First-principles data

At the Stillinger-Weber (force field) level, Cd$_{3}$Se$_{4}$Zn [Amm2] shows an energy of mixing from ZnSe and CdSe in the P42/mnm structure of 11.38 meV/atom.
At the WC level, CdSe$_{4}$Zn$_{3}$ [Amm2] (remark: doubtful: it includes the strain energy of another functional's geometry) shows an energy of mixing from ZnSe and CdSe in the P42/mnm structure of 13.56 meV/atom.